Calculated properties

* t-ZrO2:Sm (P42/nmc) with 6.25% Sm on the cation sublattice and 1.56% charge-compensating V_O on the O sublattice, no applied stress, one SQS realization with cell contents Zr30Sm2O63: DFT-PBEsol (remark: not checked against measurements) average ion-clamped dielectric constant ε_∞ 5.53
* Si-I, Zn_Si-O_i associate, charge -1, spin 1/2, about Cs symmetry, nucleus: Si with 3 Si at 2.33 to 2.36 Å and 1 Zn at 2.36 Å, 3.46 Å from the atom with the most spin: hybrid DFT (HSE06) (remark: the isotropic part lacks core polarization) ²⁹Si isotropic hyperfine coupling constant -127 MHz, ²⁹Si anisotropic HFCC A_aniso (A∥ = A_iso + 2A_aniso) -17.7 MHz